Simulation summary

compound  system  functional  remark  result
bare Ir(111)  C atom (in C14H17Ru; bonded to H, 2 C and Ru; one of 4 alike) of reacted Ru(EtCp)2 (split into C14H17Ru (on Ir) and H (on Ir)), coverage 0.98 per nm²  RPBE ΔSCF on r2SCAN+rVV10 geometries  its lab check passed, but had no case like this; other products may be lower; a charge-transfer final state, so the main line may lie higher  C 1s core-level binding energy (CLBE, Fermi-level reference, aligned to one measured peak) 284.54 eV
SiF2I2 on Si-terminated NiSi2(111)  -  r2SCAN+rVV10//rev-vdW-DF2  the same calculation in rev-vdW-DF2 missed its lab check  E_ads (negative if bound) -0.51 eV; reaction energy of formation from gaseous HF, SiH4, HI and H2 -4.50 eV
the reaction CH3C(CH2)NC(CH3)NC(CH2)CH2* → CH3C(CH)NC(CH3)NC(CH2)CH2* + H* on Cu(111)  -  optB88-vdW//rev-vdW-DF2  not checked against measurements  ΔrE for separately adsorbed species 0.48 eV
monoclinic (P21/c) ZrO2 with B on 6.25% of the cation sites and compensating vacancies on 1.56% of the O sites  stress-free, one quasi-random Zr30B2O63 cell  r2SCAN+rVV10  -  effective coordination number (ECN) of B 3.0; d_mean(B), bond length 1.384 Å; effective coordination number (ECN) of Zr 6.6; d_mean(Zr), bond length 2.137 Å; effective coordination number (ECN) of O 3.1; d_mean(O), bond length 2.063 Å
free pair of neutral barium and mercury atoms  head-on approach along the lowest potential curve found, at the stated c.m. energy  scalar-relativistic MP2  not checked against measurements  turning-point distance for a collision energy of 1 eV 2.766 Å; turning-point distance for a collision energy of 3 eV 2.369 Å; turning-point distance for a collision energy of 10 eV 1.957 Å; turning-point distance for a collision energy of 30 eV 1.628 Å; turning-point distance for a collision energy of 100 eV 1.308 Å; turning-point distance for a collision energy of 300 eV 1.048 Å
amorphous oxide of Ga and Zn in the atomic ratio 1:2  O atom (bonded to 4 Zn; 2.85 Å from the defect) at an O vacancy holding one H (charge -1; as H on metal; the missing O was bonded to 2 Ga and 1 Zn; nearest metals Zn at 1.6 Å, Ga at 1.8 Å, Zn at 3.0 Å, Ga at 3.2 Å and Zn at 3.3 Å)  HSE06 on r2SCAN geometries  such values missed their lab check; a learned potential made the glass; metals trap two of the electrons, and in HSE06 such forms are almost never as stable as charge +1  ¹⁷O C_Q -2.08 MHz
Cl on O's site in amorphous In-Ga-Zn oxide (In:Ga:Zn = 1:4:1)  at an O site originally bonded to Ga at 1.91 Å, Zn at 1.92 Å, In at 2.44 Å, Fermi level at the conduction band minimum, against ½Cl2 and ½O2  r2SCAN  a learned potential made the glass; not checked against measurements; one site in one model; includes a lasting rearrangement of the glass  defect formation energy E^f[X^q] for q = -1 3.51 eV
H-elimination step cyclo[C(CHC)CHCHCHCHCH]* → cyclo[C(CC)CHCHCHCHCH]* + H* on an Mo(111) slab  -  RPBE//rev-vdW-DF2  not checked against measurements  ΔrE for separately adsorbed species -0.04 eV
the gas-phase reaction CoEt(CO)4 → Co(CO)4 + Et  -  PBE0-D3(BJ)  -  BDE_298 142.6 kJ mol⁻¹; ΔS(298 K, 1 bar) for the reaction 200 J/(mol K)
the gas-phase dissociative ionization e⁻ + FNO → NF + O⁺ + 2 e⁻  -  CCSD(T)//ωB97X-D3(BJ)  not checked against measurements  thermochemical reaction threshold ΔE(0 K) 19.23 eV
gas-phase reaction CH3CH2OH + SiCl(OSiH3)3 → HCl + Si(OSiH3)3(OCH2CH3)  second reactant: a molecular model of a chloride; surface modeled: silica  transition-state theory with Eckart tunneling on ωB97M-V//ωB97X-D3(BJ)  not checked against measurements  log10 of the fraction of collisions leading to reaction at 100 °C (high-pressure limit) -14.3; log10 of the fraction of collisions leading to reaction at 200 °C (high-pressure limit) -12.9; log10 of the fraction of collisions leading to reaction at 300 °C (high-pressure limit) -11.9; log10 of the fraction of collisions leading to reaction at 400 °C (high-pressure limit) -11.2
gaseous AlBr2  -  ωB97M-V//PBE0-D3(BJ)  -  ground-state spin multiplicity, M = 2S + 1 2